Calculated properties

1. amorphous InGaZnO4 (cooled at 270 K/ps), O atom (neighbours Ga at 1.86 Å (which has 4 O), In at 2.08 Å (5 O), Zn at 2.24 Å (6 O), In at 2.30 Å (4 O); 3.53 Å from the defect) at an O vacancy holding one H (charge -1; as H on metal; the missing O was bonded to 2 In, 1 Ga and 1 Zn; nearest metals In at 1.9 Å, Ga at 1.9 Å, Zn at 2.0 Å, In at 2.7 Å and Ga at 3.6 Å): LAK ΔSCF on r2SCAN geometries (remark: not checked against measurements; a learned potential made the glass; it may ionize in a larger cell; metals trap two of the electrons, and in HSE06 such forms are almost never as stable as charge +1; without the cell's charged background, about 0.2 eV higher per unit of positive charge) O 1s core-level shift (CLS) from the mean O binding energy in the pristine film 0.04 eV